Simulation summary

crystal	space group	system	functional	remark	result	measured
ordered Sn₀.₁₂₅Si₀.₈₇₅	P4̄3m	Si_Sn[0] defect, 32 atoms per supercell	mBJ	-	theoretical largest gap near E_F 0.995 eV; theoretical E_LUMO − E_HOMO 0.995 eV	-
t-tellurium	-	(0001) surface, 6.0 Å thick	GGA-PBE	-	theoretical lowest direct bandgap 0.934 eV	bulk Te (P3121): band gap 0.33 eV (298 K)
CuGaSSe	P3m1	(112̄0) surface, 3.9 Å thick	GGA-PBE	-	surface energy 0.1 J/m²	-
In₄AlGaP₄As₂	Cm	-	r2SCAN+D3(BJ)	doubtful: it includes the strain energy of another functional's geometry	mixing enthalpy with respect to Cm In₂GaP₂As and Cm In₂AlP₂As -2.863 meV/atom	-